Calculated properties

Within harmonic transition-state theory on optB88-vdW//rev-vdW-DF2, the bond scission of adsorbed Al(CH₃)F₂ that gives Al(CH₃)F* and F* on ruthenium (0001) (remark: the same calculation in rev-vdW-DF2 missed its lab check on barriers) is found to have a log10(kf/s⁻¹) at 200 °C of 3.1, a log10(kf/s⁻¹) at 300 °C of 5.0, a log10(kf/s⁻¹) at 400 °C of 6.2, a log10 of the backward rate constant in site⁻¹ s⁻¹ at 300 °C and unit coverages of 11.6 and a log10 of the reaction probability per gas-surface collision at 300 °C of -0.2.
Within TASK on r2SCAN geometries, InAs (F-43m) with Si on 1.56% of the As sites (2.8×10²⁰ cm⁻³) (periodic array of neutral dopants, at the undoped r2SCAN+rVV10 lattice, no spin-orbit coupling) (remark: the same calculation in HSE06 missed its lab check) is found to have a Burstein–Moss shift of the undoped host at the same hole concentration in the rigid-band approximation of 0.245 eV, a rigid-band optical mass of the undoped host at the same hole density of 0.451 m₀ and a bare plasma frequency ωp of the pristine host under rigid-band p-type doping to the same carrier density of 0.922 eV.
Te on O's site in monoclinic HfO2 (P21/c) (on the O site with 3 Hf neighbours at a mean 2.08 Å, net spin 1 μB at charge +3 and 0 μB at charge +2, in a metastable form at charge +3) was studied in HISS (remark: it has rearranged away from the named sites; one charge is never the lowest (negative U); the host also self-traps holes; such barriers missed their lab check, and real ones can be far lower), where its hole capture barrier Eb (classical, CCD, initial charge state q = +2) equals 0.50 eV and its Marcus hole-capture barrier, q = +2 equals 0.39 eV.
the reactant complex of the gas-phase reaction Hf(CH3)2Cp2 + Si(O)(OSiH3)3 → Hf(CH2)(CH3)Cp2 + Si(OH)(OSiH3)3 (doublet; second reactant: a molecular model of a non-bridging oxygen, which is an Si-O radical; surface modeled: silica) was studied in ωB97M-V//ωB97X-D3(BJ) (remark: not checked against measurements), where its enthalpy relative to the separated reactants at 298 K equals -36.1 kJ/mol.
*SiI₃N(CH₃)₂ → *N(CH₃)₂ + *SiI₃ on the Si-terminated (110) facet of Mo₃Si was studied in rev-vdW-DF2, where its stretched N-Si bond length in the TS geometry (bond breaking) equals 2.85 Å, its rigid-slab imaginary frequency at the first-order saddle point, given as a positive number equals 38 1/cm, its Bader charge on the adsorbate in the transition state (net) equals -1.05 e and its zero-point vibrational energy correction to the forward reaction barrier equals -0.04 eV.
The 60° perfect dislocation in cubic zinc telluride (ZnTe) (F4̄3m) (Burgers vector 1/2⟨110⟩, line along ⟨110⟩, glide plane (111), core structure: glide set, with a 5/7 ring and a single period, dipole array with cores 21 Å apart) was studied in dielectric-dependent r2SCAN hybrid on r2SCAN geometries (remark: the same calculation in HSE06 missed its lab check; the cell has little or no gap, so it may not be converged), where its HOMO position above bulk Ev, both cores considered, bulk bandgap 2.5 eV equals 0.82 eV and its lowest unoccupied level relative to the bulk VBM (over both cores, bulk band gap 2.5 eV) equals 1.35 eV.
Within r2SCAN+rVV10//rev-vdW-DF2, CHCHCH on Al-terminated θ-CuAl₂(001) (remark: the same calculation in rev-vdW-DF2 missed its lab check) is found to have an E_f (vs. CH₄(g), H₂(g)) of 3.33 eV.
rhombohedral Sn₄As₃ (R3̄m) (DFT-r2SCAN optimised crystal structure) was studied in HSE06 hybrid DFT (remark: without dispersion, so weakly bound layers or chains may lie too far apart), where its ballistic conductance per unit area across the (0001) plane equals 0.285 ×10¹⁵ S/m², its ballistic conductance per unit area across the (101̄0) plane equals 0.413 ×10¹⁵ S/m², its ballistic conductance per unit area across the (112̄0) plane equals 0.421 ×10¹⁵ S/m² and its ballistic conductance per unit area across the (101̄1) plane equals 0.410 ×10¹⁵ S/m².